{"compound": "ScZrRuFe", "space_group": "F-43m", "system": "Ta-on-Zr substitution (Ta_Zr), substituted fraction x = 1/8", "method": "DFT-HSE06", "remark": "doubtful", "energy of substitution [eV]": -0.25}
{"compound": "La2Ni2GeSi", "space_group": "P-6m2", "system": "Pt-on-Ni substitution (Pt_Ni) (next to 3 Ge), substituted fraction x = 1/8", "method": "DFT-PBEsol", "energy of substitution [eV]": -0.96}
{"compound": "SnGe3Se3Te", "space_group": "R3m", "system": "Sb-on-Sn substitution (Sb_Sn), substituted fraction x = 1/4", "method": "DFT-r2SCAN", "energy of substitution [eV]": 1.25}
{"compound": "Ba10Bi4O3", "space_group": "I4/mmm", "system": "Pb-on-Bi substitution (Pb_Bi) (9-fold site), substituted fraction x = 1/8", "method": "optB88-vdW", "remark": "doubtful: it includes the strain energy of another functional's geometry", "energy of substitution [eV]": 0.69}
{"compound": "Al3P2Sb", "space_group": "P3m1", "system": "S-on-P substitution (S_P) (site 1 of 2), substituted fraction x = 1/18", "method": "DFT-r2SCAN", "remark": "doubtful", "energy of substitution [eV]": 0.36}
{"compound": "Sc6IrTe2", "space_group": "P31m", "system": "Se-on-Te substitution (Se_Te), substituted fraction x = 1/12", "method": "r2SCAN+SOC", "remark": "doubtful: it includes the strain energy of another functional's geometry", "energy of substitution [eV]": -0.68}
{"compound": "VSi2 (vanadium disilicide)", "space_group": "P3212", "system": "Bi-on-vanadium substitution (Bi_V), substituted fraction x = 1/9", "method": "MACE-MPA-0 (machine-learned potential)", "energy of substitution [eV]": 6.51}
{"compound": "tetragonal strontium titanium trioxide", "system": "Co-on-Ti substitution (Co_Ti), substituted fraction x = 1/8", "method": "r2SCAN+rVV10", "energy of substitution [eV]": 8.19}
{"compound": "MgSe", "space_group": "P42/mnm", "system": "Bi substituting for Se, 1 in 16", "method": "DFT-HSE06", "energy of substitution [eV]": 3.74}
{"compound": "MgIn8Bi6", "space_group": "R-3", "system": "Sb substituting for Bi, 1 in 12", "method": "DFT-r2SCAN", "energy of substitution [eV]": -0.16}
{"compound": "Cu3SbTe4", "space_group": "Pmn21", "system": "Bi-on-Sb substitution (Bi_Sb), substituted fraction x = 1/4", "method": "DFT-PBEsol", "energy of substitution [eV]": -0.09}
{"compound": "Sc2Pt5Ge", "space_group": "Pbam", "system": "Lu-on-Sc substitution (Lu_Sc), substituted fraction x = 1/8", "method": "DFT-r2SCAN", "energy of substitution [eV]": 0.06}
{"compound": "cubic trihafnium tetranitride", "system": "Ti-on-Hf substitution (Ti_Hf), substituted fraction x = 1/12", "method": "DFT-HSE06", "remark": "doubtful: it includes the strain energy of another functional's geometry", "energy of substitution [eV]": 1.09}
{"compound": "ordered WS0.25Te1.75", "space_group": "P3m1", "system": "I-on-Te substitution (I_Te) (site 1 of 7), substituted fraction x = 1/28", "method": "rVV10", "remark": "doubtful", "energy of substitution [eV]": 0.49}
{"compound": "Cd5Hg3Se4Te4", "space_group": "Pm", "system": "Cl substituting for Te (site 1 of 4), 1 in 8", "method": "vdW-DF-C09", "remark": "doubtful: it includes the strain energy of another functional's geometry", "energy of substitution [eV]": -0.43}
{"compound": "filled skutterudite LaRu4As12", "system": "Pt-on-Ru substitution (Pt_Ru), substituted fraction x = 1/8", "method": "DFT-r2SCAN", "energy of substitution [eV]": -1.06}